Calculated properties

crystal	system	functional	remark	result
solid Zr(C6H10NO2)2(OtBu)2 (C6H10NO2 has SMILES CC([O-])=CC(=O)N(C)C)	hypothetical molecular crystal, C2/c, primitive cell containing 2 f.u., structure prototype: the Ti analog	PBE0-D4//rev-vdW-DF2	the same calculation in rev-vdW-DF2 missed its lab check on differences between like compounds	static sublimation energy without vibrational contributions 135.7 kJ/mol; subl. enthalpy (298 K) 130.5 kJ/mol; dispersion component (D4) of the static energy of sublimation 142.7 kJ/mol
decomposition of SiFI* into SiI* and F* over Si/Ti-terminated TiSi2(131) in the C54 phase (lattice constants ordered a < b < c)	-	harmonic transition-state theory on optB88-vdW//rev-vdW-DF2	the same calculation in rev-vdW-DF2 missed its lab check on barriers; the surface itself rearranges	log10(k_rev/s⁻¹) at 300 °C, per site at unit coverages 11.0